Simulation summary

Formula	Symmetry	Functional	Remark	Result
ordered Sn0.5Ge0.125Si0.375	R3m	PET-OMat-S (machine-learned potential)	-	elastic constant C44 17.31 GPa
In3As2Sb	P3m1	PBE	doubtful	elastic constant C44 20.16 GPa; Poisson's ratio (Hill average) 0.298; Vickers hardness (empirical estimate) 3.072 GPa; longitudinal speed of sound in a polycrystal 3.639 km/s; transverse speed of sound in a polycrystal 1.951 km/s; elastic Debye temperature 204.5 K